## amorphous Ge₀.₃₃As₀.₀₉Te₀.₅₈
r2SCAN results
remark: a learned potential made the glass
static dielectric constant: 25.0

## amorphous HfBaAlOxNy (Hf:Ba:Al = 68:19:13, O:N = 69:31)
r2SCAN results
remark: a learned potential made the glass
static dielectric constant: 17.2